Calculated properties

Crystal & Symmetry & Case & Theory & Remark & Calculated band gap [eV] & measured \\
\hline
GeSi₃ & C2/m, no. 12 & under 2 GPa & LAK & - & 1.05 & - \\
SnSiGe₂O₈ & P-1, no. 2 & - & HSE06@PBE & - & 3.25 & - \\
Y₂O₃ & R-3c, no. 167 & - & HSE03 & - & 5.77 & Y2O3 (cubic, Ia-3): band gap = 5.6 eV \\
HfSi₃O₈ & R3m, no. 160 & - & HSE06 & - & 6.08 & - \\
PbMgGe₂N₄ & Cm, no. 8 & - & HSE06@PBE & doubtful: the k-points may have missed a band edge, or a crossing of bands & 2.17 & - \\
Hf2Ti2NbN5 & Cm & - & LAK & - & 0.00 & - \\
Al₄Ga₃PAs₆ & Cm, no. 8 & +2% biaxial strain in (100), no Poisson relaxation & HSE06@PBE & - & 1.50 & - \\
AlYO₃ & R-3c, no. 167 & +3% (0001) biaxial strain & LDA (VWN) & - & 4.46 & - \\